Computed values

| crystal | space group | case | functional | remark | result |
|---|---|---|---|---|---|
| BST50 | P4mm, tetragonal | - | WC | - | m_h* (harmonic average over directions) 1.170 m0 |
| MgHf₂O₅ | Cmcm, orthorhombic | - | DFT (PBEsol) | doubtful | m_h* (harmonic average over directions) 1.032 m0 |
| InGa2N3 | P3m1 | +1% biaxial strain in the (0001) plane | DFT (PBEsol) | - | m_h* (harmonic average over directions) 0.290 m0; E(ε) − E(0) 2.511 meV atom⁻¹; average in-plane stress (tensile positive) 3.198 GPa |
| boron nitride | P6₃/mmc, hexagonal | +1% biaxial strain in the (0001) plane | vdW-DF-C09 | doubtful | m_h* (harmonic average over directions) 1.118 m0 |
| ZrHf3O8 | Pmm2 | - | DFT (PBE) | doubtful | m_h* (harmonic average over directions) 2.801 m0 |
| Al2ScIn3N6 | C2 | - | DFT (LDA) | - | m_h* (harmonic average over directions) 0.589 m0 |
| calcium sulphate | F4̄3m, cubic | +2% uniaxial strain along [111] | RPBE | doubtful | m_h* (harmonic average over directions) 4.253 m0 |
| CaH₄ZnO₄ | - | 2D form, -1% biaxial strain in its plane | DFT (PBE) | doubtful | m_h* (harmonic average over directions) 1.296 m0 |
| InGa₂B₃N₆ | P3m1, trigonal | at 4.5 GPa | DFT (LDA) | - | m_h* (harmonic average over directions) 1.038 m0 |
| Zr2GeSiO8 | Imm2 | - | DFT (r2SCAN) | - | m_h* (harmonic average over directions) 1.750 m0 |
| BaMgF2Br2 | Cm | on the lattice of BaMgF2Cl2 | DFT (r2SCAN) | doubtful | m_h* (harmonic average over directions) 1.132 m0 |
| Ge4SnSiN8 | R3m | -1% biaxial strain in the (0001) plane | DFT (PBEsol) | - | m_h* (harmonic average over directions) 0.686 m0; E(ε) − E(0) 3.873 meV atom⁻¹; average in-plane stress (tensile positive) -5.923 GPa |
| BiAlO₃ | R32, rhombohedral | - | DFT (PBE) | - | m_h* (harmonic average over directions) 0.952 m0 |
| PbMgSeTe | P3m1, trigonal | at 4.5 GPa | revTPSS | - | m_h* (harmonic average over directions) 0.416 m0 |
| Ti₃N₂O₃ | Cmc2₁, orthorhombic | - | SCAN | - | m_h* (harmonic average over directions) 1.717 m0 |
| ordered Ge₀.₅Si₀.₅O₂ | Pmn2₁, orthorhombic | +3% shear strain between [001] and [100] | PBE+D3 | - | m_h* (harmonic average over directions) 1.332 m0 |